NbCl5 + CH3C(O)OH → Nb(CH3C(O)O)Cl4 + HCl (protonolysis, gas phase) was studied in ωB97X-D3(BJ), where its Nb-O distance (new bond, first product) equals 2.14 Å, its Mayer bond index for the Nb-O bond formed in the first product equals 1.19, its charge on Nb in the first product from Hirshfeld population analysis equals 0.78 e, its H–Cl internuclear separation for the new bond in the second-listed product equals 1.28 Å and its Mayer bond index for the H-Cl bond formed in the second product equals 0.99.